Calculated properties

[DFT-r2SCAN] YRh4In3 (R-3m): incompressibility = 154 GPa
[r2SCAN+rVV10] Cs2N2F (C2/m): logarithmic derivative of the magnetic moment with respect to volume = 4.02, bulk modulus under hydrostatic loading = 21.0 GPa
[DFT-r2SCAN] Sc4GeSbSe2 (P2/m) (remark: metallic, and in good metals electrons carry most of the heat): Pugh's ductility index (B/G) = 1.55, longitudinal sound velocity = 5.37 km s⁻¹, S-wave velocity VS = 3.16 km s⁻¹, average speed of sound = 3.50 km s⁻¹, Debye temperature = 373 K, minimal lattice thermal conductivity (k_min) = 0.83 W/mK
[DFT-r2SCAN] AuLa5Ge2 (I4/mcm): density of states at the Fermi level with spin-orbit coupling = 0.62 per eV per atom
[DFT-r2SCAN] MoGeSi (P4/nmm): enthalpy of formation = -0.31 eV/atom
[DFT-HSE06] KCaSiO4H (P21): calculated direct gap Eg^dir = 6.12 eV, calculated band gap with SOC = 6.12 eV
[DFT-HSE06] YBCO (Ba2YCu3O7): size of the largest magnetic moment inside any copper atomic sphere = 0.67 μ_B
[r2SCAN+U+rVV10 shifted to the HSE06 gap] N3H11VCl5 (Pnma): lowest photon energy with direct absorption coefficient α_dir ≥ 1 μm⁻¹ = 4.01 eV, calculated excess of the optical onset over the energy gap = 1.03 eV, lowest photon energy with direct absorption coefficient α_dir ≥ 10 μm⁻¹ = 5.56 eV, direct-transition absorption coefficient α(589 nm) = 0.00 per μm, photovoltaic efficiency limit of a 0.5 μm film from direct optical transitions = 0.0 %
[DFT-r2SCAN] AlZrIr2 (I4/mmm): calculated band gap = 0.00 eV
[r2SCAN+rVV10] La8GeAs3Se4 (R-3m): shortest La–Ge bond length = 3.03 Å, shortest La–As bond length = 3.04 Å, shortest La–Se bond length = 3.10 Å
[DFT-r2SCAN] HfZrSbP (P-3m1) (remark: metallic, and in good metals electrons carry most of the heat): Pugh's ductility index (B/G) = 1.68, longitudinal sound velocity = 5.16 km s⁻¹, S-wave velocity VS = 2.97 km s⁻¹, average speed of sound = 3.30 km s⁻¹, Debye temperature = 356 K, minimal lattice thermal conductivity (k_min) = 0.81 W/mK
[DFT-HSE06] Bi3B6O14 (P1): calculated band gap = 0.79 eV
[DFT-r2SCAN] Ti10NiSb5 (I422): interband ε2 at 0.5 eV = 76, interband ε2 at 0.75 eV = 48, interband ε2 at 1 eV = 36, interband ε2 at 1.25 eV = 31, interband ε2 at 1.5 eV = 20, interband ε2 at 2 eV = 14
[DFT-r2SCAN] Bi3SrBa4O12 (C2/m): electronic DOS at the Fermi energy = 0.058 per eV per atom
[DFT-r2SCAN] Gd2GeB2O8 (Pbcn), Gd-155 Moessbauer spectrometry: Gd Mössbauer isomer shift with respect to a source in SmPd3 = 0.56 mm/s, quadrupole coupling eQV_zz at the Gd site = 9.34 mm/s, principal EFG component Vzz at the Gd site = 21.2 ×10²¹ V/m², asymmetry parameter of the electric field gradient at Gd = 0.48
[DFT-r2SCAN] Ag2RhCa6 (P-62m): principal EFG component Vzz at the Rh site = 5.70 ×10²¹ V/m², asymmetry parameter of the electric field gradient at Rh = 0.00, principal EFG component Vzz at the Ag site = 0.60 ×10²¹ V/m², asymmetry parameter of the electric field gradient at Ag = 0.00
[r2SCAN+rVV10] ThCaBr6 (Pmma): magnitude of e²qQ/h at the Th site = 1485 MHz, highest nuclear quadrupole resonance frequency of thorium = 434 MHz
[r2SCAN+U+rVV10] NiICl (C2/m): intralayer electron effective mass = 2.4 m_0, DOS effective mass md* of the conduction band = 9.0 m_0, 300 K effective density of conduction-band states NC = 6.8e+20 cm^-3, separation between the lowest conduction band and the next one of the same spin = 0.00 eV, hole mass = 0.79 m_0, effective mass of holes within the layers = 0.52 m_0
[DFT-r2SCAN] In4Pd2CaSr (Amm2): electronic DOS at the Fermi energy = 0.36 per eV per atom
[DFT-r2SCAN] NaCl-type ErP: erbium 5d occupation number per atom = 2.0, phosphorus 3p occupation number per atom = 4.0, phosphorus 3p band centre (filled states only, Fermi level at zero) = -2.30 eV
[r2SCAN+U] ZrCoF6 (R-3m): DOS effective mass md* of the conduction band = 8.8 m_0, 300 K effective density of conduction-band states NC = 6.6e+20 cm^-3, separation between the lowest conduction band and the next one of the same spin = 1.02 eV, hole mass = 31 m_0, density-of-states mass md* for holes = 27 m_0, effective density of states in the valence band at 300 K = 3.6e+21 cm^-3
[DFT-HSE06] PuHgCl6 (C2/m): calculated band gap = 2.19 eV
[DFT-r2SCAN] SrPtAuSn2 (P4/nmm): electronic DOS at the Fermi energy = 0.39 per eV per atom
[r2SCAN+rVV10 shifted to the HSE06 gap] Cd2Li2CsCl7 (I4/mmm): lowest photon energy with direct absorption coefficient α_dir ≥ 1 μm⁻¹ = 4.39 eV, calculated excess of the optical onset over the energy gap = 0.48 eV, lowest photon energy with direct absorption coefficient α_dir ≥ 10 μm⁻¹ = 5.71 eV, direct-transition absorption coefficient α(589 nm) = 0.00 per μm, photovoltaic efficiency limit of a 0.5 μm film from direct optical transitions = 0.0 %
[DFT-r2SCAN] ZrNb2Sn (Cmcm): bare Drude plasma energy = 4.09 eV, smallest eigenvalue of the unscreened plasma frequency tensor = 2.55 eV, lowest bulk plasmon energy = 17.85 eV, fraction of incident sunlight absorbed by an opaque specimen = 42 %, fraction of daylight transmitted by a 10-nm-thick film = 21 %, spectral width of the indefinite-permittivity range = 0.00 eV
[DFT-r2SCAN] MoBa2N3 (Cmce): R at λ = 450 nm = 23 %, R at λ = 550 nm = 18 %, R at λ = 633 nm = 23 %, R at λ = 650 nm = 25 %
[DFT-r2SCAN] LaMgNiAl (Amm2): ⟨V_Bader⟩(La) = 24.6 Å³, ⟨V_Bader⟩(Mg) = 8.1 Å³, ⟨V_Bader⟩(Ni) = 28.0 Å³, ⟨V_Bader⟩(Al) = 21.1 Å³
[r2SCAN+rVV10] VTeSe4 (P-1): elastic modulus c11 = 90.5 GPa, elastic modulus c12 = 16.4 GPa, elastic modulus c13 = 8.5 GPa, elastic modulus c22 = 33.3 GPa, elastic modulus c23 = 18.1 GPa, elastic modulus c33 = 32.0 GPa
[DFT-r2SCAN] GaFe4Ta (F-43m): L* = 79, CIE 1976 a* coordinate = -4, b* (CIELAB color) = 4, chroma (C*ab) = 5
[DFT-r2SCAN] Ti3ZnLa2O10 (I-4m2): energy separation between the two highest valence bands = 0.00 eV
[DFT-r2SCAN] CoNdSb3 (Pbcm): ⟨V_Bader⟩(Nd) = 20.8 Å³, ⟨V_Bader⟩(Co) = 13.5 Å³, ⟨V_Bader⟩(Sb) = 28.2 Å³
[DFT-r2SCAN] NbHf (P4/nmm): bulk resistivity times mean free path along the axis where the product is largest = 12.7 ×10⁻¹⁶ Ω m²